Calculations on a two-dimensional crystal of Al1 In1 S2 Se1 (Cmc21, no. 36) (1 ML) with DFT (LDA) yield an ionization energy of 6.74 eV.

Calculations on Hg1 O2 Zn1(11-20) (R-3m, no. 166) (9.6 Å thin film) with DFT (r2SCAN) yield an ionization energy of 5.64 eV.

With DFT (LDA), we obtain for a two-dimensional crystal of Cl4 Ge1 Mn1 (C2/m, no. 12) (1 ML) an ionization energy of 6.50 eV.

Calculations on B2 C2 Sr1(100) (I4/mcm, no. 140) (10.8 Å thin film) with GAM yield an ionization energy of 4.28 eV.

Calculations on the (010) face of iridium diphosphide (IrP2) (P21/c, no. 14) (11.6 Å thin film) with hybrid DFT (HSE06) yield an ionization energy of 5.41 eV.

With HISS, we obtain for As1 Cs1 Pb1(010) (R3m, no. 160) (15.3 Å thin film) an ionization energy of 3.12 eV.

Calculations on the (100) surface of In2Al3P2As3 (C2) (4.5 Å film) with vdW-DF yield an ionization energy of 4.63 eV.

Calculations on Au1 K1 S3(001) (C2/c, no. 15) (3.4 Å thin film) with AM05 yield an ionization energy of 4.67 eV.

Calculations on the (010) surface of InAlBP3 (Imm2) (3.7 Å film) with TASK yield an ionization energy of 4.94 eV.

Calculations on the (100) surface of KNaLaNbO5 (P4/nmm) (8.6 Å film) with r2SCAN+rVV10 yield an ionization energy of 4.70 eV.

Calculations on the (010) surface of MnZnF4 (P21/c) (9.6 Å film) with hybrid DFT (HSE06) (remark: not the ground state) yield an ionization energy of 7.84 eV.

Calculations on Cd5 Se1 Te4(100) (I-4m2, no. 119) (9.1 Å thin film) with DFT (LDA) yield an ionization energy of 5.52 eV.

Calculations on a two-dimensional crystal of vanadium(III) chloride (VCl3) (P-31m, no. 162) (1 ML) with r2SCAN+D3(BJ) yield an ionization energy of 6.64 eV.

Calculations on the (100) surface of SrSeO3 (P21/m) (12.6 Å film) with DFT (LDA) yield an ionization energy of 5.47 eV.

With DFT (LDA), we obtain for a two-dimensional crystal of antimony sulfide (Sb2S3) (P-1, no. 2) (1 ML) an ionization energy of 5.70 eV.

With DFT (r2SCAN), we obtain for a thin film exposing the (10-10) face of cadmium(II) oxide (CdO) (slab thickness of about 13 Å) an ionization energy of 5.71 eV.

Calculations on a two-dimensional crystal of Bi2 Sb4 Se3 Te6 (Cm, no. 8) (2-layer) with HSE12s (remark: doubtful) yield an ionization energy of 5.27 eV.

Calculations on a thin film exposing the (11-20) face of Al1 Ga3 P1 Sb3 (roughly 8 angstroms thick, using the ordered phase's crystallographic axes, outermost antimony atoms replaced by arsenic) with DFT-PBEsol yield an ionization energy of 5.17 eV.

Calculations on Cd1 Mg1 S1 Se1(010) (Pmc21, no. 26) (21.5 Å thin film) with DFT-PBEsol yield an ionization energy of 6.13 eV.

With DFT (LDA), we obtain for In2 N2 Sr1(11-20) (P63/mmc, no. 194) (7.0 Å thin film) an ionization energy of 3.24 eV.

With DFT-PBEsol, we obtain for the (010) surface of Rb4Hg2O (C2/m) (8.5 Å film) (remark: doubtful: the cells may differ in a second way, such as a distortion that only some of them made, so their differences needn't come from the stated change) an ionization energy of 1.90 eV.

Calculations on Cs1 H4 K1 Pd1(100) (I-4m2, no. 119) (6.1 Å thin film) with DFT (r2SCAN) yield an ionization energy of 4.46 eV.

Calculations on Ag2 S2 Sr1(0001) (P-3m1, no. 164) (6.9 Å thin film) with hybrid DFT (HSE06) yield an ionization energy of 4.97 eV.

Calculations on B1 Ga1 In1 Sb3(100) (Imm2, no. 44) (4.1 Å thin film) with hybrid DFT (HSE06) yield an ionization energy of 4.64 eV.

With DFT-PBEsol, we obtain for F6 Pd1 Zn1(11-20) (R-3, no. 148) (7.5 Å thin film) an ionization energy of 8.49 eV.

Calculations on germanium-III(100) (5.9 Å film with H-terminated surfaces) with DFT-PBEsol yield an ionization energy of 5.11 eV.

Calculations on Ag2 Ge1 S1 Te2(010) (Cmc21, no. 36) (7.3 Å thin film) with hybrid DFT (HSE06) yield an ionization energy of 5.74 eV.

With HSE03, we obtain for Cl2 Hg1 O2 Pb2(110) (C2/m, no. 12) (11.0 Å thin film) an ionization energy of 6.67 eV.

With vdW-DF-cx, we obtain for Mg2 S2 Se1 Zn1(110) (Cmc21, no. 36) (6.0 Å thin film) an ionization energy of 6.24 eV.

With optB88-vdW, we obtain for a sheet of PtSSe (Cm) (2 layers) (remark: doubtful) an ionization energy of 5.56 eV.

Calculations on the (001) surface of SnGe3 (Cmcm) (4.2 Å film, hydrogen-capped) with vdW-DF3-opt1 yield an ionization energy of 5.01 eV.

With HISS, we obtain for Se1 Te1 Zn2(010) (Cm, no. 8) (4.1 Å thin film) an ionization energy of 6.44 eV.